Simulation summary

amorphous Ga-Zn-O with Ga:Zn = 2:1, O atom (neighbours Ga at 1.82 Å (which has 4 O), Zn at 1.93 Å (4 O), Zn at 1.94 Å (4 O)), undefected host, quenched structure no. 2; r2SCAN ΔSCF (remark: not checked against measurements; a learned potential made the glass); core-level O 1s binding-energy shift (relative to its element's mean in the defect-free film) -0.27 eV
reaction Mo(cyclo[CCHCHCHCH])(Cp)* → Mo(Cp)* + cyclo[CCHCHCHCH]* on Mo(110); optB88-vdW//rev-vdW-DF2 (remark: the same calculation in rev-vdW-DF2 missed its lab check); activation barrier from the adsorbed reactant 0.88 eV
amorphous InGaZnO4 (cooled at 270 K/ps), O atom (bonded to 3 In and 1 Zn; 3.52 Å from the defect) at an O vacancy (charge +2; the missing O was bonded to 2 In and 1 Ga; nearest metals Ga at 2.1 Å, In at 2.4 Å, In at 2.8 Å, Ga at 3.5 Å and In at 3.8 Å); LAK on r2SCAN geometries (remark: such values missed their lab check; a learned potential made the glass; includes a lasting rearrangement of the glass); quadrupole coupling C_Q of ¹⁷O -2.70 MHz
NH3* → NH2* + H* on EtCp-precovered Ir(111) (1.2 EtCp/nm²), in-plane cell area 1.61 nm²; rev-vdW-DF2; N-H distance in the transition state (breaking bond) 1.64 Å; magnitude of the transition state's imaginary frequency (rigid slab) 822 cm-1; net Bader charge on the adsorbate in the transition state -0.12 e; zero-point correction to the forward barrier -0.23 eV
a-SiCN:H with 39 at.% H (modeled as Si36N22C28H54), reaction Si-CH3 + H2 → Si-H + CH4 of one molecule with one Si-CH3 bond, one bond chosen for a low TS, 1.86 Å long, coordination 3 N + 1 C at the attacked Si and 3 H + 1 Si at the leaving C, angles to the bond at that C 109°, 112°, 113°; r2SCAN+rVV10 (remark: this method missed its lab check on reaction energies; the glass is a bond-switching model); free energy of reaction (each gas at 1 bar, with the by-product removed to the gas, 25 °C) -0.02 eV; free energy of reaction (each gas at 1 bar, with the by-product removed to the gas, 400 °C) -0.07 eV; free energy of reaction (each gas at 1 bar, with the by-product removed to the gas, 900 °C) -0.08 eV
the gas-phase ion-pair formation e⁻ + InBr3(py) → InBr2(py)⁺ + Br⁻ + e⁻, py: pyridine; ωB97M-V//ωB97X-D3(BJ) (remark: not checked against measurements); thermochemical threshold energy at 0 K 6.51 eV
hexagonal La2Ni2I (space group #187), cell and coordinates from the r²SCAN meta-GGA; HSE06 + Boltzmann transport with a constant mean free path (remark: not checked against measurements; without dispersion, so weakly bound layers or chains may lie too far apart); transverse orbital magnetoresistance Δρ/ρ (averaged over three axes, with field times mean free path at 100 T nm) 2.2 %; transverse orbital magnetoresistance Δρ/ρ (averaged over three axes, with field times mean free path at 1000 T nm) 49 %; longitudinal orbital magnetoresistance Δρ/ρ (averaged over three axes, with field times mean free path at 100 T nm) 0.84 %; longitudinal orbital magnetoresistance Δρ/ρ (averaged over three axes, with field times mean free path at 1000 T nm) 13 %
diamond cubic Si (space group #227), defect pair of Al at a substitutional site and interstitial Co (Al_Si–Co_i), charge 0, spin 1, about C3v symmetry, nucleus: Si with 4 Si at 2.35 to 2.36 Å, 4.58 Å from the atom with the most spin, mean of 3 alike; HSE06; net spin on the atom (in its Voronoi cell) 0.007 electrons; net s spin on the atom (in its PAW sphere) 0.001 electrons; net p spin on the atom (in its PAW sphere) 0.003 electrons
(Si2Ga)≡N• dangling bond near the Si3N4/polar Al0.25Ga0.75N interfaces, 1.1 Å into the amorphous Si3N4 from interface 1, the metal face, (0001), of Al0.25Ga0.75N against Si3N4, total charge 0, reaction: N-H + H′2 → N-H′ + HH′; HISS (remark: one path at one site in one model; an end point may not be fully relaxed; more than one step, with one saddle converged; not checked against measurements); energy of the transition state relative to the neutral passivated site alone and H2 in the gas 3.84 eV
hydroxylated monoclinic ZrO2(-111), with 4.5 bridging OH per nm², reaction C3H9OSi* + H2O → C3H10OSi + OH* at a full inhibitor layer of (dimethylamino)trimethylsilane (bound by SiMe3(NMe2) + H* → SiC3H9* + C2H7N; 3.0 per nm²), 1.33 nm² cell, gas at 10 Pa; transition-state theory on HSE06-D3(BJ)//r2SCAN+rVV10 (remark: r2SCAN+rVV10 missed its lab check on layers' densities and losses); Arrhenius activation energy of desorption of the gaseous product (250 °C) 0.84 eV; log10 of the rate constant of desorption of the gaseous product in s⁻¹ (250 °C) 11.5
amorphous SiO2 with 4.1 OH/nm², band of the N-C stretch of CH3 bonded to N (mixed with the skeletal bend at Hf bonded to three N and O; N-C stretch of CH2 bonded to C and N; the higher in wavenumber of 2 such; 2 modes per cell) at the reacting site before the step O-H* + O-Hf(NEtMe)3* → (O)2Hf(NEtMe)2* + HNEtMe (earlier: Hf(NEtMe)4 binds at O-H and loses NEtMe as HNEtMe), in-plane cell area of 1.5 nm²; rev-vdW-DF2 (remark: such values missed their lab check in r2SCAN+rVV10; one small patch, and a learned potential made the glass); harmonic wavenumber (intensity-weighted mean) 1102 cm-1
gaseous [VI4]2; ωB97M(2)//PBE0-D3(BJ) (remark: a ground state's spin is unsure); energy of the broken-symmetry singlet relative to the triplet 0.5 kJ/mol
SiO2 on Si(001) under 1.5% biaxial tension, Si dangling bond (backed by three Si, a model of the Pb1 centre) near the interface, z = 1.1 Å into Si, with z = 0 at interface 1; TASK (remark: one site in one model; one charge is only metastable; the same calculation in HSE06 failed its lab check); transition level above valence band of Si (+1/0) -0.30 eV; transition level above valence band of Si (0/-1) 0.82 eV
the gas-phase dissociative ionization e⁻ + NS → N⁺ + S + 2 e⁻; PBE0-D3(BJ)//ωB97X-D3(BJ) (remark: not checked against measurements); thermochemical threshold energy at 0 K 19.50 eV
cleavage of the Ge–O bond by HCl in water for the Ge(OH)2F-OSiH3 cluster model of oxidized SiGe, associative mechanism, 3 additional explicit waters, preformed etchant complex at 1 mol/L; ωB97M-V/SMD//B3LYP-D4 (remark: this method missed its lab check); Gibbs energy barrier at 25 °C (largest rise from the reactants or any minimum reached first) 26.5 kJ/mol; log10 of the Eyring rate per bond in s⁻¹ (25 °C, 1 mol/L of preassociated etchant) 8.2
m-HfO2, F–vacancy pair moving on the O sublattice, path: the lowest for long-range travel within one plane, charge +3; HSE06 (remark: the pair may not be bound; a rival form or path lies close; not checked against measurements); migration volume (positive if pressure raises the barrier) -2.2 Å³; slope of the migration barrier with tensile biaxial strain in the (001) plane 7 meV/%; slope of the migration barrier with tensile strain under uniaxial stress along [100] 3 meV/%